* La3ZrIn12 (P4/mmm): r²SCAN electronic DOS at the Fermi energy 0.44 per eV per atom